Simulation summary

| Compound | Theory | Remark | Log10 of the forward rate constant in s⁻¹ (200 °C) | Log10 of the forward rate constant in s⁻¹ (300 °C) | Log10 of the forward rate constant in s⁻¹ (400 °C) | Log10 of the backward rate constant in s⁻¹ (300 °C, per site at unit coverages) | Log10 of the reaction probability per collision from the gas (300 °C) |
|---|---|---|---|---|---|---|---|
| reaction Al(N(CH3)2)I2* → AlI2* + N(CH3)2* on Al/Cu-terminated η2-CuAl(001) (axes b < c < a) | harmonic transition-state theory on rev-vdW-DF2 | this method missed its lab check on barriers; the saddle has no imaginary mode on a rigid slab | 4.3 | 6.0 | 7.1 | 9.2 | 0.0 |